Simulation summary

1. reaction Ru(CH2CHCHCH2)(PhEt)* → Ru(cyclo[C(CH2CH2)CHCHCHCHCH])(CH2CHCHCH2)* + H* on Ru(10-15) precovered with 5.9 NH per nm², 1.69 nm² cell, PhEt: ethylbenzene: rev-vdW-DF2 (remark: this method missed its lab check on clean surfaces' barriers; the barrier may be far too high, as the path may not begin at the reactant's lowest pose; the layer rearranges into a higher form than its reference, and a lower one may exist; the search may have missed a lower arrangement of the layer; it binds differently on the clean surface) transition-state destabilisation relative to the clean surface, both energies referenced to the gas (positive = less stable) 1.91 eV
2. HCl* to Cl* + H* step over Si-terminated Mo3Si(110) pre-covered by C at 8.9 per nm², slab cell with a surface area of 1.35 nm²: rev-vdW-DF2 (remark: this method missed its lab check on clean surfaces' barriers; the surface itself rearranges; may include a further rebuilding of the surface; the clean surface's value is doubtful) transition-state destabilisation relative to the clean surface, both energies referenced to the gas (positive = less stable) 0.13 eV
3. the reaction Si3H8* → SiH3SiH2* + SiH3* on Si-terminated C54-TiSi2(111) precovered with 5.9 I per nm², 1.36 nm² cell: rev-vdW-DF2 (remark: this method missed its lab check on clean surfaces' barriers; the layer has a lower arrangement that the search missed; the layer rearranges into a higher form than its reference, and a lower one may exist; it binds differently on the clean surface) transition-state destabilisation relative to the clean surface, both energies referenced to the gas (positive = less stable) 1.25 eV
4. reaction of 1,3-cyclohexadiene (chd*) to cyclo[CH2CHCHCHCHCH]* + H* on CO-covered Rh(111) with 7.9 CO per nm², 1.01 nm² cell, chd: 1,3-cyclohexadiene: rev-vdW-DF2 (remark: this method missed its lab check on clean surfaces' barriers; the clean surface's value is doubtful) transition-state destabilisation relative to the clean surface, both energies referenced to the gas (positive = less stable) 0.58 eV
5. bond-breaking step Mo(CH2CHCHCH2)3* → Mo(CH2CHCHCH2)2(CH2CHCHCH)* + hydrogen adatom on molybdenum (110) with a preadsorbed CH2CHCHCH2 density of 1.7 nm⁻², slab cell with a surface area of 1.75 nm²: optB88-vdW//rev-vdW-DF2 (remark: the same calculation in rev-vdW-DF2 missed its lab check on clean surfaces' barriers; the clean surface was searched harder than the layer) transition-state destabilisation relative to the clean surface, both energies referenced to the gas (positive = less stable) 2.49 eV
6. the reaction SiH4* → SiH3* + H* on Co/Si-terminated CoSi(100) precovered with 1.9 (Cp) per nm², 1.56 nm² cell: RPBE//rev-vdW-DF2 (remark: the clean surface's value is doubtful; the clean surface's cell may differ in width) transition-state destabilisation relative to the clean surface, both energies referenced to the gas (positive = less stable) 0.02 eV
7. reaction Ni(Me-amd)2* → Ni(CH3NC(CH3)NCH2)(Me-amd)* + H* on Al/Ni-terminated NiAl(110) precovered with 7.3 CH3 per nm², 1.64 nm² cell, Me-amd: N,N'-dimethylacetamidinate: RPBE//rev-vdW-DF2 (remark: the barrier may be far too high, as the path may not begin at the reactant's lowest pose; the surface itself rearranges; the layer rearranges into a higher form than its reference, and a lower one may exist; the clean surface was searched harder than the layer; it binds differently on the clean surface) transition-state destabilisation relative to the clean surface, both energies referenced to the gas (positive = less stable) 3.90 eV
8. C2H2(ad) → CHC(ad) + H(ad) on RuSi(110) (CsCl prototype, Ru/Si-terminated) with SiCl precoverage 9.3 nm⁻², slab cell with a surface area of 0.97 nm²: r2SCAN+rVV10//rev-vdW-DF2 (remark: the same calculation in rev-vdW-DF2 missed its lab check on clean surfaces' barriers; the layer has a lower arrangement that the search missed; the surface itself rearranges; the layer rearranges into a lower form than its reference) transition-state destabilisation relative to the clean surface, both energies referenced to the gas (positive = less stable) 1.04 eV
9. elementary step *HCOOH → *COOH + *H on Ir(211) in the presence of 1.6 adsorbed MeCp per nm², slab cell with a surface area of 1.82 nm²: RPBE//rev-vdW-DF2 (remark: the clean surface's cell may differ in width; the clean surface's value is doubtful) transition-state destabilisation relative to the clean surface, both energies referenced to the gas (positive = less stable) 0.13 eV
10. the reaction SiH3N(CH3)2* → SiH2N(CH3)2* + H* on Si-terminated CoSi2(111) precovered with 4.0 (Cp) per nm², 1.49 nm² cell: rev-vdW-DF2 (remark: this method missed its lab check on clean surfaces' barriers; the layer has a lower arrangement that the search missed; the saddle has no imaginary mode on a rigid slab; the layer rearranges into a higher form than its reference, and a lower one may exist; the clean surface was searched harder than the layer; it binds differently on the clean surface; the clean surface's cell may differ in width; the clean surface's value is doubtful) transition-state destabilisation relative to the clean surface, both energies referenced to the gas (positive = less stable) 1.23 eV
11. the reaction Ni(iPr-dad)2* → Ni(iPr-dad)* + iPr-dad* on Ni/Si-terminated NiSi(111) precovered with 2.6 Si per nm², 1.54 nm² cell, iPr-dad: 1,4-diisopropyl-1,4-diazabutadiene: r2SCAN+rVV10//rev-vdW-DF2 (remark: the same calculation in rev-vdW-DF2 missed its lab check on clean surfaces' barriers; the saddle has no imaginary mode on a rigid slab; the surface itself rearranges; the clean surface's value is doubtful; DFT didn't follow the whole path; it binds differently on the clean surface) transition-state destabilisation relative to the clean surface, both energies referenced to the gas (positive = less stable) 0.45 eV